formula; symmetry; functional; interband imaginary permittivity ε″ at 3 eV; interband imaginary permittivity ε″ at 5 eV
Al₂Np; Fd3̄m; r2SCAN meta-GGA; 17; 9.1